Simulation summary

formula & case & theory & intrinsic atomic orbital charge on the central Si [e] & intrinsic atomic orbital charge on the leaving Ge [e] \\
\hline
second intermediate species formed when an aqueous OH⁻ ion breaks the silicon–germanium bond of the SiGe model compound Si(SiH₃)₂(OH)-GeH₃ & 3 further explicit waters, etchant at 1 mol/L, associative path; at this point: with the bond broken and a new group on the center & ωB97M-V/SMD//B3LYP-D4 & 1.06 & -0.36 \\